Simulation summary

When rubidium cesium iridium oxide (Rb2CsIrO6) [No. 225] is calculated with DFT-PBEsol (remark: doubtful), the hole conductivity effective mass (directional harmonic mean) is 7.220 m_0.
We ran DFT (r2SCAN) on ordered CsSnBr2.5I0.5 [No. 38] and found that its hole conductivity effective mass (directional harmonic mean) is 0.103 m_0.
When ordered CaMgSe1.5S0.5 [No. 38] is calculated with DFT (r2SCAN), the hole conductivity effective mass (directional harmonic mean) is 0.459 m_0 and the Γ-point frequency of the computational cell's topmost phonon branch is 355.8 1/cm.
We ran TASK on SbAsP6 [No. 146] (remark: doubtful) and found that its hole conductivity effective mass (directional harmonic mean) is 1.470 m_0.
We ran DFT-PBEsol on ordered BaAs2.25P0.75 [No. 1] and found that its hole conductivity effective mass (directional harmonic mean) is 0.814 m_0, its modulus of rigidity (Hill average) is 19.34 GPa, its E_VRH is 49.57 GPa, its Γ-point frequency of the computational cell's topmost phonon branch is 433.7 1/cm, its energy relative to the composition-weighted average of BaP3 and BaAs3 in their P21/c forms is 1.927 meV atom⁻¹ and its Voigt-Reuss-Hill Poisson ratio ν_VRH is 0.281.
When cesium lithium cadmium oxide (CsLiCd3O4) [No. 8] is calculated with DFT-PBEsol, the hole conductivity effective mass (directional harmonic mean) is 0.791 m_0, the modulus of rigidity (Hill average) is 26.60 GPa, the E_VRH is 71.27 GPa, the Voigt-Reuss-Hill Poisson ratio ν_VRH is 0.340 and the longitudinal acoustic velocity (polycrystalline average) is 4.154 km/s.
When MgHgS2 [Pmn21] is calculated with r2SCAN-L, the hole conductivity effective mass (directional harmonic mean) is 0.991 m_0.
We ran DFT-PBEsol on ordered RbCuTe0.5Se0.5 [No. 38] and found that its hole conductivity effective mass (directional harmonic mean) is 0.487 m_0, its modulus of rigidity (Hill average) is 6.58 GPa, its E_VRH is 17.30 GPa, its Voigt-Reuss-Hill Poisson ratio ν_VRH is 0.314 and its longitudinal acoustic velocity (polycrystalline average) is 2.447 km/s.